When the oxygen vacancy complexed with 2 H in the vicinity of the interface of amorphous Al₂O₃ with bixbyite-type In₂O₃(001) (4.7 Å into the bixbyite In2O3 from interface 1) is calculated with HSE06 (remark: one site in one model), the net spin moment (charge state +2) is 0.00 μB.
We ran transition-state theory on r2SCAN+rVV10 on SiH2I2 adsorbed on a full inhibitor layer of (dimethylamino)trimethylsilane (bound by SiMe3(NMe2) + H* → SiC3H9* + C2H7N; 0.7 per nm²) on methylated amorphous SiO₂ with 2.8 Si-CH₃/nm² and 1.4 OH/nm² (model of SiOCH) (1.45 nm² cell, gas at 10 Pa) (remark: not checked against measurements; one patch of a glass that a learned potential made; the slab may have a lower form; with estimated vibrations) and found that its log10 of the equilibrium fractional coverage by the intact molecule, ignoring reactions (400 °C) is -10.1.
When a Ga atom (bonded to 5 O at 1.90 to 1.97 Å) in amorphous form of Ga₂O₃ (defect-free, quenched sample 1) is calculated with LAK on r2SCAN geometries (remark: such values missed their lab check; a learned potential made the glass), the quadrupole coupling C_Q of ⁷¹Ga is -11.9 MHz.
When an In atom (neighbours O at 2.06, 2.07, 2.11 and 2.30 Å; H at 1.79 Å; nearest metal Ga at 3.04 Å; 1.79 Å from the defect) at an O vacancy holding two H (charge +2; as one H on metal and a hydroxyl; the missing O was bonded to 2 In and 2 Zn; nearest metals In at 2.0 Å, In at 2.2 Å, Zn at 2.2 Å, Zn at 2.3 Å and Ga at 3.4 Å) in a-InGaZnO₄ (low density, 5.24 g/cc) is calculated with HSE06 on r2SCAN geometries (remark: such values missed their lab check, which had only other elements; a learned potential made the glass), the quadrupole coupling C_Q of ¹¹⁵In is -154 MHz and the field-gradient asymmetry η is 0.50.
When the Nb_Hf–V_O center in monoclinic HfO₂ (on the O site with 3 Hf neighbours at a mean 2.08 Å, net spin 0 μB at charge +3 and 1 μB at charge +2) is calculated with r2SCAN (remark: the pair isn't bound at some charges; such barriers missed their lab check, and real ones can be far lower), the Marcus capture barrier (electron capture at charge +3) is 0.38 eV.
When the gas-phase dissociative ionization e⁻ + ZnEt(CF3) → ZnEt⁺ + CF3 + 2 e⁻ is calculated with B2GP-PLYP-D3(BJ)//ωB97X-D3(BJ) (remark: not checked against measurements), the thermochemical threshold energy at 0 K is 10.02 eV.
We ran CCSD(T)//ωB97X-D3(BJ) on the gas-phase electron-impact dissociative ionization e + C₂F₅CN → C₂F₅⁺ + CN + 2e (parent molecule: pentafluoropropionitrile) and found that its thermochemical threshold energy at 0 K is 13.99 eV.
When a free pair of neutral neon and indium atoms (lowest electronic state found, spin-unrestricted) is calculated with scalar-relativistic r2SCAN, the net number of unpaired spins (3 Å apart) is 1.
We ran r2SCAN+rVV10 on a bilayer of MoSSe (S-Mo-Se from the bottom) on MoSe2 in AbA AbA stacking (sites lettered from the bottom, anions in capitals, strained to a common lattice) (remark: not checked against measurements) and found that its energy relative to AbA BcB stacking is 76.25 meV per unit cell, its interlayer spacing between the facing atomic planes is 3.785 Å and its electrostatic potential step (vacuum above minus below) is 679.1 mV.
When the Au adatom on (101̄)-oriented P21/m AuAl with a mixed Al/Au top layer (ideal cut, lowest-energy termination, cell with β = 92°) is calculated with r2SCAN (remark: this method missed its lab check on pure metals' adatoms; a lower path may exist; may depend on the cell's size; this ideal face wouldn't be stable in equilibrium), the migration barrier (across [010]) is 0.67 eV.
We ran PBEsol on Mg₃Pd (space group #194) (r2SCAN structure) and found that its product ρλ of resistivity and mean free path (constant mean free path, along a) is 10.1 ×10⁻¹⁶ Ω m², its product ρλ of resistivity and mean free path (constant mean free path, along c) is 9.03 ×10⁻¹⁶ Ω m² and its product ρλ of resistivity and mean free path (constant mean free path, from the conductivity's mean over directions) is 9.71 ×10⁻¹⁶ Ω m².
When the reaction Ru(cyclo[CH2CHCHCHCHCH])(CO)3* → Ru(CO)3* + cyclo[CH2CHCHCHCHCH]* on Ru/Si-terminated CsCl-type RuSi(110) is calculated with harmonic transition-state theory on rev-vdW-DF2 (remark: this method missed its lab check on barriers; only an estimate, as no saddle converged), the log10 of the forward rate constant in s⁻¹ (200 °C) is 8.8, the log10 of the forward rate constant in s⁻¹ (300 °C) is 9.6, the log10 of the forward rate constant in s⁻¹ (400 °C) is 10.2 and the log10 of the backward rate constant in s⁻¹ (300 °C, per site at unit coverages) is 3.1.
When the transition state in the aqueous cleavage of the Si-C bond of SiF3-CH3 (a cluster model of a low-k organosilicate) by water (no further explicit waters, etchant at 1 mol/L, direct path with no adduct; at this point: Si-O forms, Si-C breaks and H transfer) is calculated with B3LYP-D4/C-PCM, the Si-C distance (bond to the leaving group) is 2.076 Å, the magnitude of the imaginary frequency is 1530 cm-1, the Si-O distance (forming bond) is 1.722 Å and the angle between the forming bond and the bond to the leaving group is 80 degrees.
When MoCl5 adsorbed on a full inhibitor layer of 3-hexyne (bound by hexyne + H* → C6H11*; 2.7 per nm²) on amorphous MoO₃, OH coverage 4.1 nm⁻² (native MoOx model) (1.46 nm² cell) is calculated with transition-state theory on rev-vdW-DF2//r2SCAN+rVV10 (remark: not checked against measurements; one patch of a glass that a learned potential made; with estimated vibrations), the log10 of the rate constant of molecular desorption in s⁻¹ (250 °C) is 13.0.
We ran r2SCAN+rVV10 on a free-standing 1H-MoS₂ monolayer with one top-face S monovacancy and a single Ne atom on the sheet and found that its zero-point correction to the energy relative to the free gas (at the transition state for passing through) is 0.062 eV.
When GaAs (F-43m) with Sn on 1.56% of the Ga sites (3.4×10²⁰ cm⁻³) (periodic array of neutral dopants, at the undoped r2SCAN lattice, no spin-orbit coupling) is calculated with TASK on r2SCAN geometries (remark: the same calculation in HSE06 missed its lab check; the sampled k-points may miss some valleys), the optical effective mass of the electrons is 0.191 m_e and the unscreened plasma energy is 1.58 eV.
We ran DLPNO-CCSD(T)/CBS//B3LYP-D4 plus ωB97M-V/SMD solvation with no outer waters and a literature proton hydration energy on the aqueous half-reaction [Sn(H2O)6]⁴⁺ + 2 e⁻ ⇌ [Sn(H2O)5]²⁺ + H2O (remark: the same calculation in ωB97M-V/SMD missed its lab check; the method's mean absolute error on like measurements is 0.29 V) and found that its standard reduction potential vs SHE is 1.35 V.
When Fe_Si in beta-SiC (neutral, 1e20 defects/cm³) is calculated with PBEsol (partly with r2SCAN force constants) + T-matrix and Boltzmann transport (remark: the same calculation in r2SCAN missed its lab check; may not be converged in the phonon mesh; from a small supercell, whose images affect the defect strongly), the lattice thermal conductivity at 200 K is 417 W/(m K), the lattice thermal conductivity at 400 K is 198 W/(m K) and the lattice thermal conductivity at 600 K is 135 W/(m K).
When ordered B-for-Si substitution (1 per 16 Si sites) in Si (space group #227) (neutral Si15B cell of symmetry F-43m, in shear on (111) along [11-2], other stresses relaxed) is calculated with r2SCAN, the strain energy (at 21% shear strain) is 122.3 meV/atom, the strain energy (at 24.5% shear strain) is 160.4 meV/atom, the strain energy (at 28% shear strain) is 199.8 meV/atom, the strain energy (at 31.5% shear strain) is 240.3 meV/atom, the strain energy (at 35% shear strain) is 281.9 meV/atom and the strain energy (at 38.5% shear strain) is 323.7 meV/atom.
When a Ga atom (bonded to 5 O; 2.73 Å from the defect) at interstitial H (charge +1; as a hydroxyl; nearest metals Zn at 2.5 Å, Ga at 2.5 Å, In at 2.6 Å, Ga at 2.7 Å and In at 2.8 Å) in amorphous indium gallium zinc oxide with an atomic ratio of In:Ga:Zn = 2:1:1 is calculated with r2SCAN (remark: such values missed their lab check; a learned potential made the glass), the quadrupole coupling C_Q of ⁷¹Ga is 18.2 MHz and the field-gradient asymmetry η is 0.53.
When one NH3 molecule in phosphosilicate glass (P/Si molar ratio 0.125, simulated as Si₃₂P₄O₇₄) (at one cell's bottleneck, in a ring of 7 Si and 7 O atoms, centred 2.44 Å from the nearest atom of the undisturbed glass, closest contact H to O 2.03 Å, at the transition state) is calculated with r2SCAN+rVV10 (remark: the glass is a bond-switching model), the harmonic wavenumber of the guest with the glass held still (7th highest mode) is 440 cm-1, the harmonic wavenumber of the guest with the glass held still (8th highest mode) is 350 cm-1, the harmonic wavenumber of the guest with the glass held still (9th highest mode) is 310 cm-1, the harmonic wavenumber of the guest with the glass held still (10th highest mode) is 270 cm-1 and the harmonic wavenumber of the guest with the glass held still (11th highest mode) is 250 cm-1.
When the aqueous half-reaction [TiO(H2O)5]²⁺ + H⁺ + e⁻ ⇌ [Ti(OH)(H2O)5]²⁺ is calculated with ωB97M-V/SMD//B3LYP-D4 with no outer waters (remark: this method missed its lab check; the method's mean absolute error on like measurements is 0.49 V), the standard reduction potential vs SHE is 0.37 V.
We ran r2SCAN + a Boltzmann size-effect model on beta-WB (space group #63) (averaged over orientations, single crystal with fully diffuse surfaces) (remark: not checked against measurements; its bulk resistivity comes from a calculation that missed its lab check) and found that its thin-film resistivity at 295 K (5 nm thick) is 20.9 μΩ cm, its thin-film resistivity at 295 K (10 nm thick) is 17.0 μΩ cm, its thin-film resistivity at 295 K (20 nm thick) is 15.1 μΩ cm and its thin-film resistivity at 295 K (50 nm thick) is 13.9 μΩ cm.
When monolayer MoSe₂ supported by a polar CuBiP₂Se₆ monolayer (2×2 on 1×1 cells, the polar layer strained to fit, the polar layer's dipole away from MoSe2, which lies on its side without the Cu) is calculated with HSE06 on r2SCAN+rVV10 geometries (remark: not checked against measurements), the valence band maximum relative to the vacuum above (at K in the supercell's folded zone) is -5.728 eV, the share of the valence band maximum on layer 1 from the bottom is 0.00 %, the share of the valence band maximum on layer 2 from the bottom is 100 %, the conduction band minimum relative to the vacuum above (at Γ in the supercell's folded zone) is -4.156 eV, the share of the conduction band minimum on layer 1 from the bottom is 99 % and the share of the conduction band minimum on layer 2 from the bottom is 1 %.
We ran HSE06-D3(BJ)//r2SCAN+rVV10 on the ligand transfer F* + Si(CH3)4 → CH3* + SiF(CH3)3, which hands CH3 to a top Zr atom (originally bonded to 6 F) on β-ZrF4(-111) (1.80 nm² cell) (remark: r2SCAN+rVV10 missed its lab check on barriers) and found that its activation barrier (from the adsorbed state) is 1.98 eV, its transition-state energy (relative to the separated reactants) is 1.43 eV, its reverse barrier (from the adsorbed products) is 1.44 eV and its overall barrier (largest rise from any state to a later one, desorption included) is 1.98 eV.
We ran PBE0-D3(BJ) on the gas-phase reaction CrO2 → CrO + O and found that its Cr-O distance to the leaving ligand in the reactant is 1.585 Å, its total Wiberg-Mayer bond order to the leaving ligand is 1.72, its relaxed force constant of the bond that breaks is 752 N/m, its Bader charge on the leaving ligand in the reactant is -0.87 e and its electronic dissociation energy to unrelaxed fragments is 487 kJ/mol.
When an Al atom (in AlCl2; bonded to 2 Cl, and to 2 O of the surface) of reacted AlCl3 (split into AlCl2 (on O and Zr) and Cl (on Zr)) on bare monoclinic ZrO2(-111) (coverage 0.75 per nm²) is calculated with r2SCAN+rVV10 (remark: other products may be lower), the shortest bond length Al-Cl is 2.09 Å, the longest bond length Al-Cl is 2.24 Å, the shortest bond length Al-O (to the surface) is 1.77 Å, the longest bond length Al-O (to the surface) is 1.79 Å and the height above the adsorbate-free surface's top heavy atom is 1.1 Å.
When the reaction O-H* + MoCp2H2 → O-MoH2(C5H5)* + CpH (MoCp2H2 = bis(cyclopentadienyl)dihydridomolybdenum) on β-Si₃N₄(0001) with surface group densities of 6.0 nm⁻² (OH) and 6.0 nm⁻² (NH) (1.50 nm² cell) is calculated with r2SCAN+rVV10 (remark: the slab has a lower form), the Bader charge of the reacting O atom at the transition state is -1.58 e, the Bader charge of the reacting H atom at the transition state is 0.13 e and the Bader charge of the reacting Mo atom at the transition state is 1.48 e.
When WF₆/fluorinated w-ZnO(101̄0) (11.9 F nm⁻²) (coverage 0.75 per nm², reacted: split into WF5 (on O and Zn) and F (on Zn), 1 W-F bond opened) is calculated with r2SCAN+rVV10 (remark: not checked against measurements; the surface is metastable, as it has a lower form; other products may be lower), the reactive adsorption energy from the gas (negative if exothermic) is -1.20 eV.
When cleavage through a sheet of Sn on Cu sites in the (110) plane of Cu (space group Fm-3m) (2.77 Sn per nm² or 1 per 4 primitive cells of the plane, neutral cell, cut between atomic planes 1.26 Å apart) is calculated with r2SCAN, the rigid separation energy (at a rigid opening of 0.25 Å) is 0.202 J/m², the rigid separation energy (at a rigid opening of 0.45 Å) is 0.525 J/m², the rigid separation energy (at a rigid opening of 0.65 Å) is 0.892 J/m², the rigid separation energy (at a rigid opening of 0.9 Å) is 1.336 J/m², the rigid separation energy (at a rigid opening of 1.4 Å) is 2.082 J/m² and the rigid separation energy (at a rigid opening of 2.2 Å) is 2.762 J/m².
We ran RPBE//rev-vdW-DF2 on the dissociation of adsorbed HCN into adsorbed CN and H on Ni/Si-terminated NiSi(010) (b < a < c setting) (remark: the surface itself rearranges) and found that its activation barrier from the adsorbed reactant is 1.19 eV and its energy of the transition state relative to the gas-phase reactant is 0.00 eV.
We ran HSE06-D3(BJ)//r2SCAN+rVV10 on the etch step Br2(g) → Br (on 1 Al and 1 N) + Br (on 1 Al) (Br2 breaking its Br-Br bond) on (101̄0) face of AlN with no preadsorbed species (0.93 nm² cell) and found that its calculated gap of the thin slab with its surface states (before the step) is 3.89 eV, its highest occupied level of the slab (before the step, relative to vacuum) is -6.34 eV, its lowest unoccupied level of the slab (before the step, relative to vacuum) is -2.45 eV, its calculated gap of the thin slab with its surface states (at the transition state) is 3.24 eV and its calculated gap of the thin slab with its surface states (with the products adsorbed) is 3.13 eV.